Relaxed structures from a DFT study of these cases:
- bulk tetragonal (P4mm) PbTiO3; stress-free
- bulk fcc Ag; stress-free
- a shorted capacitor of tetragonal (P4mm) PbTiO3 (001) between Ag(001) electrodes; 16 cation planes thick, ending in TiO2 below and PbO above, fcc Ag strained to fit the film, abrupt single-domain model

They can include metastable forms, forms that only their symmetry keeps from distorting, and reference structures, such as a clean host or a free molecule. Many lattices were held, and may come from another functional. Learned potentials proposed many of the starting structures, and made any amorphous part.

A periodic stack of film and electrode (10 Ag, 24 O, 8 Pb and 8 Ti atoms), relaxed in r2SCAN+rVV10 with its third lattice vector free:
50
Lattice="3.8785 0 0 0 3.8785 0 0 1.9393 44.8639" pbc="T T T"
O 0 1.939 1.608
O 1.939 3.879 1.609
Ti 1.939 1.939 1.901
O 1.939 1.939 3.698
Pb 0 3.879 4.061
O 0 1.939 5.724
O 1.939 3.879 5.724
Ti 1.939 1.939 6.007
O 1.939 1.939 7.805
Pb 0 3.879 8.169
O 0 1.939 9.829
O 1.939 3.879 9.829
Ti 1.939 1.939 10.11
O 1.939 1.939 11.908
Pb 0 3.879 12.271
O 0 1.939 13.929
O 1.939 3.879 13.929
Ti 1.939 1.939 14.21
O 1.939 1.939 16.007
Pb 0 3.879 16.372
O 0 1.939 18.031
O 1.939 3.879 18.03
Ti 1.939 1.939 18.311
O 1.939 1.939 20.109
Pb 0 3.879 20.475
O 0 1.939 22.134
O 1.939 3.879 22.135
Ti 1.939 1.939 22.415
O 1.939 1.939 24.213
Pb 0 3.879 24.583
O 0 1.939 26.244
O 1.939 3.879 26.245
Ti 1.939 1.939 26.526
O 1.939 1.939 28.335
Pb 0 3.879 28.711
Ag 1.939 1.939 31.262
Ag 0 3.879 31.528
Ag 0 1.939 33.6
Ag 1.939 3.879 33.604
Ag 1.939 1.939 35.773
Ag 0 3.879 35.764
Ag 0 1.939 37.968
Ag 1.939 3.879 37.973
Ag 1.939 1.939 40.126
Ag 0 3.879 40.115
O 1.939 1.939 42.371
O 0 3.879 42.352
Ti 1.939 3.879 42.696
O 1.939 3.879 44.469
Pb 0 1.939 44.786

A periodic stack of film and electrode (10 Ag, 24 O, 8 Pb and 8 Ti atoms), relaxed in r2SCAN+rVV10 with its third lattice vector free:
50
Lattice="3.8785 0 0 0 3.8785 0 0 1.9393 44.7267" pbc="T T T"
O 1.939 1.939 0.08
Ti 1.939 1.939 1.892
O 0 1.939 2.166
O 1.939 3.879 2.167
Pb 0 3.879 3.835
O 1.939 1.939 4.191
Ti 1.939 1.939 5.992
O 0 1.939 6.263
O 1.939 3.879 6.264
Pb 0 3.879 7.927
O 1.939 1.939 8.277
Ti 1.939 1.939 10.077
O 0 1.939 10.349
O 1.939 3.879 10.35
Pb 0 3.879 12.014
O 1.939 1.939 12.363
Ti 1.939 1.939 14.165
O 0 1.939 14.437
O 1.939 3.879 14.438
Pb 0 3.879 16.104
O 1.939 1.939 16.456
Ti 1.939 1.939 18.257
O 0 1.939 18.528
O 1.939 3.879 18.529
Pb 0 3.879 20.192
O 1.939 1.939 20.542
Ti 1.939 1.939 22.342
O 0 1.939 22.616
O 1.939 3.879 22.615
Pb 0 3.879 24.281
O 1.939 1.939 24.626
Ti 1.939 1.939 26.425
O 0 1.939 26.71
O 1.939 3.879 26.709
Pb 0 3.879 28.402
O 1.939 1.939 28.701
Ti 1.939 1.939 30.475
O 0 1.939 30.811
O 1.939 3.879 30.786
Ag 0 1.939 33.05
Ag 1.939 3.879 33.033
Ag 1.939 1.939 35.187
Ag 0 3.879 35.193
Ag 0 1.939 37.394
Ag 1.939 3.879 37.389
Ag 1.939 1.939 39.556
Ag 0 3.879 39.561
Ag 0 1.939 41.63
Ag 1.939 3.879 41.894
Pb 0 1.939 44.447
